{"compound": "non-crystalline HfO2 with 6.7 surface OH groups per square nanometer", "system": "reaction Mo(CO)6 → Mo(CO)5* + CO, 1.19 nm² supercell", "method": "ωB97M-V//r²SCAN+rVV10", "remark": "not checked against measurements; one patch of a glass that a learned potential made", "reaction energy (from the separated reactants to the adsorbed products) [eV]": -0.35, "reaction energy (from the separated reactants to the separated products) [eV]": -0.04, "desorption energy of the gaseous product [eV]": 0.31}
{"compound": "surface decomposition of CH3CHC* to CH2CHC* + H* on the Si termination of TaSi2(10-12)", "method": "RPBE//rev-vdW-DF2", "remark": "not checked against measurements; the surface itself rearranges", "reaction energy (each species adsorbed separately) [eV]": 0.20}
{"compound": "clean Ru(0001)", "system": "reaction EtI → I* + C2H5* (EtI = iodoethane), 1.01 nm² supercell", "method": "optB88-vdW//r²SCAN+rVV10", "remark": "not checked against measurements", "reaction energy (from the separated reactants to the adsorbed products) [eV]": -2.76}
{"compound": "the reaction ZnF* + H* → Zn* + HF* on W(110)", "method": "r²SCAN+rVV10//rev-vdW-DF2", "remark": "this method puts whole depositions too far uphill", "reaction energy (each species adsorbed separately) [eV]": 1.53}
{"compound": "the reaction CH2C* + O* → CHC* + OH* on Mo(110)", "method": "RPBE//rev-vdW-DF2", "remark": "not checked against measurements", "reaction energy (each species adsorbed separately) [eV]": 0.23}
{"compound": "wurtzite CoO(0001) with 5.7 bridging OH per nm² (a model of cobalt's native oxide)", "system": "reaction OH* + BuSH → SBu* + H2O (BuSH = butanethiol), 1.40 nm² cell", "method": "optB88-vdW//r²SCAN+rVV10", "remark": "not checked against measurements; this method nearly closes the oxide's gap", "reaction energy (from the separated reactants to the adsorbed products) [eV]": -1.31, "reaction energy (from the separated reactants to the separated products) [eV]": -0.66, "desorption energy of the gaseous product [eV]": 0.65}
{"compound": "the reaction HCN* → CN* + H* on Ni/Si-terminated NiSi(010) (axes b < a < c)", "method": "rev-vdW-DF2", "remark": "not checked against measurements", "reaction energy (each species adsorbed separately) [eV]": 0.17}
{"compound": "amorphous Si3N4 with 4.3 NH2 and 4.3 NH per nm²", "system": "reaction NMe3 → C3H9N* (in which the surface's N-Si bond parts; NMe3 = trimethylamine), 1.16 nm² cell", "method": "ωB97M-V//r²SCAN+rVV10", "remark": "not checked against measurements; its edge-sharing tetrahedra may be unusually reactive; one patch of a glass that a learned potential made; other bonds change too; the slab has a lower form", "reaction energy (from the separated reactants to the adsorbed products) [eV]": -0.48}
{"compound": "surface reaction Si(CH3)2(OC(CH3)(CHC(CH3)(O)))(ads) → Si(CH3)(OC(CH3)(CHC(CH3)(O)))(ads) + CH3(ads) on Ir(111)", "method": "RPBE//rev-vdW-DF2", "remark": "not checked against measurements", "reaction energy (each species adsorbed separately) [eV]": -0.37}
{"compound": "CH3CH2CH2C_ads → CH3CH2CHC_ads + H_ads on aluminum-terminated theta-phase CuAl2(001)", "method": "r²SCAN+rVV10//rev-vdW-DF2", "remark": "not checked against measurements", "reaction energy (each species adsorbed separately) [eV]": 0.65}
{"compound": "reaction Al(C2H5)2(Cp)* → Al(C2H5)(Cp)* + C2H5* on Al/Ni-terminated NiAl(110)", "method": "RPBE//rev-vdW-DF2", "remark": "this method puts whole depositions too far uphill", "reaction energy (each species adsorbed separately) [eV]": -0.27}
{"compound": "non-crystalline SiO2 with 4.1 surface OH groups per square nanometer", "system": "reaction [C2H3O2]* + HfCp2Me2 → Me* + [C2H3O2]Hf(C5H5)2Me (HfCp2Me2 = bis(cyclopentadienyl)dimethylhafnium) at a full inhibitor layer of acetic acid (bound by AcOH + OH* → C2H3O2* + H2O; 3.4 per nm²), 1.45 nm² supercell", "method": "HSE06-D3(BJ)//r²SCAN+rVV10", "remark": "not checked against measurements; one patch of a glass that a learned potential made; the slab has a lower form", "reaction energy (from the separated reactants to the adsorbed products) [eV]": -1.72}
{"compound": "Si(001)-(2×1), bare except at the reaction site", "system": "reaction Br* + H* → HBr(g) (recombinative desorption) at the two atoms of one dimer (Si-Br and Ge-H), 2.36 nm² surface cell", "method": "rev-vdW-DF2//r²SCAN+rVV10", "remark": "not checked against measurements", "reaction energy (to the separated products) [eV]": 2.23}
{"compound": "Si(111) capped by a monolayer of Cl, one on each topmost Si", "system": "etch step (*Si)3SiCl + HCl(g) → (*Si)2SiCl2 + *SiH (HCl breaking the Si-Si back bond), 1.15 nm² surface cell", "method": "r²SCAN+rVV10", "remark": "not checked against measurements; other bonds change too", "reaction energy (from the separated reactants to the product) [eV]": 1.11}
{"compound": "bare TiN(100)", "system": "reaction [C2H5O]* + Mo(NtBu)2(NMe2)2 → NMe2* + [C2H5O]Mo(NtBu)2(NMe2) (Mo(NtBu)2(NMe2)2 = bis(tert-butylimido)bis(dimethylamido)molybdenum) at a full inhibitor layer of ethanol (bound by EtOH → C2H5O* + ½ H2; 6.7 per nm²), less one molecule per cell,, 1.78 nm² cell", "method": "r²SCAN+rVV10", "remark": "not checked against measurements", "reaction energy (from the separated reactants to the adsorbed products) [eV]": -0.32, "reaction energy (from the separated reactants to the separated products) [eV]": 0.43}
{"compound": "hydroxylated monoclinic ZrO2(-111), with 4.5 bridging OH per nm²", "system": "reaction O-[C5H13O2Si]* + Hf(NMe2)4 → O-Hf(NMe2)3* + [C5H13O2Si]NMe2* (Hf(NMe2)4 = tetrakis(dimethylamido)hafnium) at a full inhibitor layer of trimethoxy(propyl)silane (bound by Si(nPr)(OMe)3 + H* → SiC5H13O2* + CH4O; 2.3 per nm²), less one molecule per cell,, 1.33 nm² cell", "method": "optB88-vdW//r²SCAN+rVV10", "remark": "not checked against measurements", "reaction energy (from the separated reactants to the adsorbed products) [eV]": -0.27}
{"compound": "fluorinated β-Ga2O3(010), θ(F) = 11.6 nm⁻²", "system": "ligand transfer F* + Ga(CH3)3 → CH3* + GaF(CH3)2, which hands CH3 to a top Ga atom (originally bonded to 3 F and 2 O), 1.37 nm² surface cell", "method": "r²SCAN+rVV10", "remark": "not checked against measurements; the surface is metastable, as it has a lower form", "reaction energy (from the separated reactants to the adsorbed products, before desorption) [eV]": -2.60, "reaction energy (from the separated reactants to the separated products, in the surface's lowest form found) [eV]": -0.35}
{"compound": "otherwise clean Si(001) 2×1 surface with one C atom in the nearest equivalent outermost-layer site not bonded to the site", "system": "reaction GeH3* → GeH2* + H* (decomposition of an adsorbed fragment; the group's H moves to a surface Si atom that is three or more bonds from its site, and its Ge atom bonds to a surface Si atom that is bonded to its site) at the two atoms of one dimer (Si-GeH3 and Si-H), 2.36 nm² surface cell", "method": "r²SCAN+rVV10", "remark": "not checked against measurements; a bare dimer is flat rather than buckled in some state", "reaction energy [eV]": -0.09, "reaction energy (to the product, at the best site found) [eV]": -0.98}
{"compound": "MoO(NH3)Cl3* → MoO(HCl)(NH2)Cl2* on the Mo/N-terminated β-Mo2N(001) surface", "method": "rev-vdW-DF2", "remark": "this method puts whole depositions too far uphill", "reaction energy (each species adsorbed separately) [eV]": 1.05}
{"compound": "non-crystalline TiO2 with 4.1 surface OH groups per square nanometer", "system": "reaction [C4H9S]* + TiCl4 → Cl* + [C4H9S]TiCl3 at a full inhibitor layer of butanethiol (bound by BuSH + OH* → C4H9S* + H2O; 2.7 per nm²), 1.46 nm² supercell", "method": "ωB97M-V//r²SCAN+rVV10", "remark": "not checked against measurements; one patch of a glass that a learned potential made", "reaction energy (from the separated reactants to the separated products) [eV]": 0.36}
{"compound": "CH2OH* → CH2* + OH* on Al/Sc-terminated Al3Sc(111)", "method": "optB88-vdW//rev-vdW-DF2", "remark": "not checked against measurements", "reaction energy (each species adsorbed separately) [eV]": -2.02}
{"compound": "CHCO* dissociation to CHC* + O* at the (111) surface of rhodium", "method": "rev-vdW-DF2", "remark": "not checked against measurements", "reaction energy (each species adsorbed separately) [eV]": 0.22}
{"compound": "CH3CH2CH2CH2* → CH3CH2CH2CH* + H* on Ru/Si-terminated RuSi(110) with the CsCl structure", "method": "r²SCAN+rVV10//rev-vdW-DF2", "remark": "not checked against measurements", "reaction energy (each species adsorbed separately) [eV]": 0.43}
{"compound": "surface dissociation of adsorbed B2 to 2 adsorbed B atoms on the aluminum-terminated (110) facet of Al3Ti", "method": "rev-vdW-DF2", "remark": "not checked against measurements; the surface itself rearranges", "reaction energy (each species adsorbed separately) [eV]": 1.83}
{"compound": "the reaction Co(CH3CH(CH2)NC(CH3)NCH(CH3)CH3)* → Co* + CH3CH(CH2)NC(CH3)NCH(CH3)CH3* on Co(0001)", "method": "r²SCAN+rVV10//rev-vdW-DF2", "remark": "this method puts whole depositions too far uphill; its magnetic state may differ from rev-vdW-DF2's", "reaction energy (each species adsorbed separately) [eV]": 0.01}
{"compound": "surface decomposition of CH2CH* to CH2C* + H* on the Si termination of CoSi2(111)", "method": "rev-vdW-DF2", "remark": "not checked against measurements", "reaction energy (each species adsorbed separately) [eV]": 0.71}
{"compound": "IrF dissociation step (IrF* → Ir* + F*) on IrSi(011) with Si termination in the b < a < c setting", "method": "rev-vdW-DF2", "remark": "this method puts whole depositions too far uphill", "reaction energy (each species adsorbed separately) [eV]": -1.06}
{"compound": "reaction Pt(CH2)(CH3)(cod)* → Pt(CH3)(cod)* + CH2* on Si-terminated PtSi(011) (axes b < a < c)", "system": "cod: 1,5-cyclooctadiene", "method": "RPBE//rev-vdW-DF2", "remark": "this method puts whole depositions too far uphill", "reaction energy (each species adsorbed separately) [eV]": 0.02}
{"compound": "non-crystalline Al2O3 with 7.2 surface OH groups per square nanometer", "system": "reaction O-H* + Mo(NMe2)4 → O-Mo(NMe2)3* + HNMe2 (Mo(NMe2)4 = tetrakis(dimethylamido)molybdenum), 1.11 nm² supercell", "method": "ωB97M-V//r²SCAN+rVV10", "remark": "not checked against measurements; one patch of a glass that a learned potential made; the slab has a lower form", "reaction energy (from the separated reactants to the separated products) [eV]": -0.85, "reaction energy (from the separated reactants to the separated products, with the surface annealed) [eV]": -1.61}
{"compound": "CH3NH2* dissociation into CH3* and NH2* on Ni(111)", "method": "r²SCAN+rVV10//rev-vdW-DF2", "remark": "not checked against measurements", "reaction energy (each species adsorbed separately) [eV]": -0.22}
{"compound": "clean Ta(110)", "system": "reaction MoCl5 → MoCl4* + Cl*, 1.23 nm² supercell", "method": "rev-vdW-DF2//r²SCAN+rVV10", "remark": "not checked against measurements; the path is probably at a poor site", "reaction energy (from the separated reactants to the adsorbed products) [eV]": -7.64}
{"compound": "the reaction AlFI2* → AlI2* + F* on Al-terminated Al3Ta(110)", "method": "rev-vdW-DF2", "remark": "this method puts whole depositions too far uphill", "reaction energy (each species adsorbed separately) [eV]": 0.65}